DFT-PBEsol predicts that δ-MoN (space group P6₃mc, hexagonal) has a c33 of 796 GPa, a c44 of 287 GPa and a c66 of 188 GPa.